Compound	Symmetry	Case	Method	Median free path (heat carriers) [nm]	Median speed (heat carriers) [km/s]	Median lifetime (heat carriers) [ps]
Sr5Si2N6	C2/c, No. 15	at 300 K	r2SCAN meta-GGA	5.3	1.9	3.2